First-principles data

* Ag3PSe4 [No. 121]: r²SCAN and r²SCAN+rVV10 ordinary refractive index 2.981, nc 2.985
* Ti2Bi [No. 139]: DFT-r2SCAN average linear thermal expansivity at T = 300 K 7.7 ×10⁻⁶ K⁻¹, direction-averaged linear thermal expansivity at 300 K from a full quasi-harmonic calculation 8.2 ×10⁻⁶ K⁻¹, electronic part of the thermal expansion -0.3 ×10⁻⁶ K⁻¹, average Gruneisen parameter at 300 K 0.90, thermal pressure coefficient at 300 K 1.7 MPa/K, relative volume increase due to zero-point motion 0.30 % of volume
* ZrRhSb [No. 216]: DFT-r2SCAN maximum Pockels coefficient r_max 0.72 pm/V, (n³r)_max 41.9 pm/V, largest n³r divided by the dielectric constant along the field 1.94 pm/V, optical refractive index 3.883
* CaAg2F8 [No. 97]: DFT-r2SCAN maximum Pockels coefficient r_max 0.81 pm/V, (n³r)_max 3.79 pm/V, largest n³r divided by the dielectric constant along the field 0.74 pm/V
* rhombohedral antimony tritelluride, Te 3d core level, reference: NiTe2, in space group 164: DFT-r2SCAN electron binding energy with the valence band edge Ev taken as zero 572.55 eV, BE shift -0.07 eV, initial-state CLS -0.30 eV, final-state contribution to the core-level shift 0.24 eV
* SrPdWO6 [No. 149], at 600 kelvin: DFT-r2SCAN third- to second-order force ratio F3/F2 in percent at classical thermal displacements 23, four-phonon percentage of the total scattering rate of heat-carrying phonons 10, wave-like tunneling share of κL in percent 15
* RbSr(CO3)F [No. 187]: DFT-r2SCAN peak center of the strongest Raman line 129 cm-1, percent area of the most intense Raman band 72, differential Raman cross section per unit volume of the strongest line 83 ×10⁻⁹ per cm per sr, summed Raman efficiency ΣS_i (all peaks) 120 ×10⁻⁹ per cm per sr, average electronic permittivity εel 2.31
* Ba(XeF2)5(AsF6)2 [Fmmm]: DFT-r2SCAN centre of the most intense infrared absorption band 523 cm-1, integrated intensity of the strongest infrared absorption band 882 km/mol, combined IR intensity of all vibrational modes 6290 km/mol, highest polar longitudinal optical phonon frequency 718 cm-1
* HgGeTe [No. 156]: HSE06 + spin-orbit coupling Seebeck coefficient α at 300 K without doping -6 μV/K, Seebeck coefficient α at 600 K without doping -10 μV/K, Seebeck coefficient α at 900 K without doping -14 μV/K
* Ni3Sn4 [R-3m]: DFT-r2SCAN pressure coefficient dω/dp of the highest optical phonon 4.7 cm-1/GPa, mode Grüneisen parameter of the highest-frequency phonon 2.21, smallest Gruneisen parameter of phonon modes at 50 cm-1 and above 1.9, elastic bulk modulus 111 GPa
* gadolinium(III) hydroxide (Gd(OH)3) [No. 176]: DFT-r2SCAN enthalpy of formation -2.06 eV/atom
* YNiSb [No. 216], conduction electrons: HSE06 + spin-orbit coupling thermoelectric power (TEP) at 300 K with doping of 1e+18 per cubic centimetre -585 μV/K, thermoelectric power (TEP) at 300 K with doping of 1e+19 per cubic centimetre -388 μV/K, thermoelectric power (TEP) at 300 K with doping of 1e+20 per cubic centimetre -194 μV/K, thermoelectric power (TEP) at 300 K with doping of 1e+21 per cubic centimetre -49 μV/K
* TiFeIrGa [No. 216], at 600 kelvin: DFT-r2SCAN third- to second-order force ratio F3/F2 in percent at classical thermal displacements 17, four-phonon percentage of the total scattering rate of heat-carrying phonons 7, wave-like tunneling share of κL in percent 1
* Ta3Se4 [P63/m]: DFT-r2SCAN closest Ta–Se contact distance 2.59 Å
* Zn2In2S5 [P63mc]: HSE06 + spin-orbit coupling Seebeck coefficient α at 600 K without doping -431 μV/K, Seebeck coefficient α at 900 K without doping -269 μV/K
* apatite-type strontium chlorovanadate: DFT-r2SCAN per cent change in a-axis length for a unit-cell volume change of 1 per cent 0.49, Δc/c0 in percent at a ΔV/V0 of 1% 0.01